Simulation summary

## HfZrCN (#160), sulfur-for-carbon substitution (S<sub>C</sub>), on 1 of 7 sublattice sites
PBE results
near-Fermi-level density of states (DOS, window half-width ≈ 0.4 eV): 0.243 states/eV per atom

## FeCoNi (#44)
PET-OMat-S (machine-learned potential) results
remark: without LO-TO splitting
top zone-centre optical mode: 279 cm^-1

## indium monosulfide (#160), freestanding sheet, 2-layer slab
PBE+D3(BJ) results
valence band maximum below the vacuum level: 6.11 eV

## fcc rhodium, (110) slab, film 8.0 angstroms in thickness
LDA results
near-Fermi-level density of states (DOS, window half-width ≈ 0.2 eV): 1.611 states/eV per atom